First-principles data

PBE0-D3(BJ)/SMD//B3LYP-D4 predicts that the aqueous cleavage of the W-O bond of WO2(OH)-OWO2OH (a cluster model of WO3) by water (3 further explicit waters, in pure water, hydrolysis) (remark: this method missed its lab check; the metal has fewer neighbors than in many solids, so may react far more easily than its film; the metal may hold too few waters; ωB97M-V's barriers on metals are below measured ones; forms with a further bridge, which can be much lower, were left out) has a Gibbs energy barrier at 25 °C (largest rise from the reactants or any minimum reached first) of 26.0 kJ/mol and a log10 of the Eyring rate per bond in s⁻¹ (25 °C, in pure water) of 8.2. PBE0-D3(BJ)/SMD//B3LYP-D4 predicts that the aqueous reaction TiF3-OSi(OH)3 + F⁻ (Ti–O cleavage, Ti silicate cluster model) (3 additional explicit water molecules, 1 M etchant, alternative to the lowest pathway found, incoming group binds to the metal first) (remark: this method missed its lab check; the vibrations don't confirm a saddle; the metal has fewer neighbors than in many solids, so may react far more easily than its film; the metal may hold too few waters; ωB97M-V's barriers on metals are below measured ones; forms with a further bridge, which can be much lower, were left out) has a Gibbs energy barrier at 25 °C (largest rise from the reactants or any minimum reached first) of 44.8 kJ/mol. LC-ωPBE-D3(BJ)/SMD//B3LYP-D4 predicts that the aqueous In(OH)2(H2O)-NH2 + H3PO4 reaction (In–N cleavage, InN cluster model) (3 additional explicit water molecules, 1 M etchant, alternative to the lowest pathway found, incoming group binds to the metal first) (remark: this method missed its lab check; the metal has fewer neighbors than in many solids, so may react far more easily than its film; the metal may hold too few waters; ωB97M-V's barriers on metals are below measured ones) has a Gibbs energy barrier at 25 °C (largest rise from the reactants or any minimum reached first) of 67.7 kJ/mol. ωB97M-V/C-PCM//B3LYP-D4 gives the aqueous Sn(OH)3-OSn(OH)3 + H3PO4 reaction (Sn–O cleavage, SnO2 cluster model) (2 additional explicit water molecules, 1 M etchant, pathway in which the metal first binds the incoming group) (remark: this method missed its lab check; rough, as its top isn't a saddle; the metal has fewer neighbors than in many solids, so may react far more easily than its film; the metal may hold too few waters; ωB97M-V's barriers on metals are below measured ones; forms with a further bridge, which can be much lower, were left out) a Gibbs energy barrier at 25 °C (largest rise from the reactants or any minimum reached first) of 58.7 kJ/mol and a log10 of the Eyring rate per bond in s⁻¹ (25 °C, 1 mol/L of etchant) of 2.5. ωB97M-V/C-PCM//B3LYP-D4 gives Si–Si bond scission in SiH(SiH3)(OH)-SiH3 (Si cluster model) by aqueous F⁻ in the presence of NH4⁺ (3 additional explicit water molecules, 1 M preassociated etchant, associative pathway) (remark: this method missed its lab check) a Gibbs energy barrier at 25 °C (largest rise from the reactants or any minimum reached first) of 56.6 kJ/mol and a log10 of the Eyring rate per bond in s⁻¹ (25 °C, 1 mol/L of preassociated etchant) of 2.9. r2SCAN-D4/SMD//B3LYP-D4 gives the aqueous GaCl2(H2O)-SbH2 + HCl reaction (Ga–Sb cleavage, GaSb cluster model) (3 further explicit waters, etchant at 1 mol/L, its parts already together, a second alternative to the lowest path found, a path on which the metal first binds the new group) (remark: this method missed its lab check; the vibrations don't confirm a saddle; the metal has fewer neighbors than in many solids, so may react far more easily than its film; the metal may hold too few waters; ωB97M-V's barriers on metals are below measured ones) a Gibbs energy barrier at 25 °C (largest rise from the reactants or any minimum reached first) of 69.5 kJ/mol. PBE0-D3(BJ)/SMD//B3LYP-D4 predicts that the aqueous cleavage of the Si-N bond of Si(NH2)F2-N(SiH3)2 (a cluster model of silicon nitride) by H2F3⁻ (3 further explicit waters, etchant at 1 mol/L, associative path) (remark: this method missed its lab check; ωB97M-V's Si-N barriers are far below those from measured etch rates) has a Gibbs energy barrier at 25 °C (largest rise from the reactants or any minimum reached first) of 38.4 kJ/mol and a log10 of the Eyring rate per bond in s⁻¹ (25 °C, 1 mol/L of etchant) of 6.1. PBE0-D3(BJ)/SMD//B3LYP-D4 predicts that the breaking of the Zr-O bond in a cluster model of ZrO2, Zr(OH)3-OZr(OH)3, on reaction with HF2⁻ in the aqueous phase (6 additional explicit water molecules, 1 M etchant, alternative to the lowest pathway found, incoming group binds to the metal first) (remark: this method missed its lab check; the metal has fewer neighbors than in many solids, so may react far more easily than its film; the metal may hold too few waters; ωB97M-V's barriers on metals are below measured ones; forms with a further bridge, which can be much lower, were left out) has a Gibbs energy barrier at 25 °C (largest rise from the reactants or any minimum reached first) of 56.3 kJ/mol. ωB97M-V/SMD//B3LYP-D4 gives F⁻-mediated splitting of In(NH2)2(NH3)-NHIn(NH2)2(NH3) (InN model cluster) at its In–N bond under aqueous conditions (3 additional explicit water molecules, 1 M etchant, pathway in which the metal first binds the incoming group) (remark: this method missed its lab check; the metal has fewer neighbors than in many solids, so may react far more easily than its film; the metal may hold too few waters; ωB97M-V's barriers on metals are below measured ones; forms with a further bridge, which can be much lower, were left out) a Gibbs energy barrier at 25 °C (largest rise from the reactants or any minimum reached first) of 43.3 kJ/mol and a log10 of the Eyring rate per bond in s⁻¹ (25 °C, 1 mol/L of etchant) of 5.2. DLPNO-CCSD(T)/CBS//B3LYP-D4 plus ωB97M-V/SMD solvation gives the aqueous Al(OH)2(H2O)-PH2 + HCl reaction (Al–P cleavage, AlP cluster model) (+3 explicit H2O, 1 M etchant in already associated form, alternative to the lowest route found, entering ligand binds the metal first) (remark: this method missed its lab check; the metal has fewer neighbors than in many solids, so may react far more easily than its film; the metal may hold too few waters; ωB97M-V's barriers on metals are below measured ones) a Gibbs energy barrier at 25 °C (largest rise from the reactants or any minimum reached first) of 54.2 kJ/mol. ωB97M-V/C-PCM//B3LYP-D4 gives the aqueous-phase hydrolysis of the Si-N linkage by H3O⁺ in the SiF3-N(CH3)2 cluster representing SiCN (explicit solvation by 3 further H2O, 1 mol dm⁻³ etchant, associative mechanism as an alternative to the lowest route found) (remark: this method missed its lab check; ωB97M-V's Si-N barriers are far below those from measured etch rates) a Gibbs energy barrier at 25 °C (largest rise from the reactants or any minimum reached first) of 63.1 kJ/mol. ωB97M-V/C-PCM//B3LYP-D4 gives hydrolysis by water of the Si-Si bond of SiH3-SiH3 in aqueous solution (cluster model of silicon) (in pure water, 4 extra waters treated explicitly, direct reaction without adduct formation, not the most favorable pathway found) (remark: this method missed its lab check) a Gibbs energy barrier at 25 °C (largest rise from the reactants or any minimum reached first) of 143.7 kJ/mol. ωB97M-V/SMD//B3LYP-D4 predicts that the wet-etch step in which HF in water breaks the Ge-F bond of Ge(OH)3-F (explicit solvation by 3 further H2O, 1 mol dm⁻³ etchant, by an associative mechanism) (remark: this method missed its lab check) has a Gibbs energy barrier at 25 °C (largest rise from the reactants or any minimum reached first) of 25.7 kJ/mol, a log10 of the Eyring rate per bond in s⁻¹ (25 °C, 1 mol/L of etchant) of 8.3 and a log10 of the second-order Eyring rate constant per bond in L mol⁻¹ s⁻¹ (25 °C, dilute limit) of 8.3. ωB97M-V/C-PCM//B3LYP-D4 gives the aqueous Cd(OH)(H2O)2-SH + H3PO4 reaction (Cd–S cleavage, CdS cluster model) (3 additional explicit water molecules, 1 M etchant, alternative to the lowest pathway found, incoming group binds to the metal first) (remark: this method missed its lab check; the metal has fewer neighbors than in many solids, so may react far more easily than its film; the metal may hold too few waters; ωB97M-V's barriers on metals are below measured ones) a Gibbs energy barrier at 25 °C (largest rise from the reactants or any minimum reached first) of 66.1 kJ/mol. r2SCAN-D4/SMD//B3LYP-D4 gives H3O⁺-driven hydrolytic Si–C bond breaking in aqueous solution for SiF3–CH2NH2, a cluster model of an unexposed or plasma-treated low-k film (explicit solvation by 3 further H2O, 1 mol dm⁻³ etchant, by an associative mechanism) (remark: this method missed its lab check) a Gibbs energy barrier at 25 °C (largest rise from the reactants or any minimum reached first, even off the path) of 115.9 kJ/mol and a log10 of the Eyring rate per bond in s⁻¹ (25 °C, 1 mol/L of etchant) of -7.5. ωB97M-V/C-PCM//B3LYP-D4 predicts that the aqueous hydrolysis of the silicon model compound SiF3-Si(OH)3 at the Si-Si bond (neat H₂O, associative path, 3 added explicit H₂O) (remark: this method missed its lab check) has a Gibbs energy barrier at 25 °C (largest rise from the reactants or any minimum reached first) of 92.5 kJ/mol and a log10 of the Eyring rate per bond in s⁻¹ (25 °C, in pure water) of -3.4.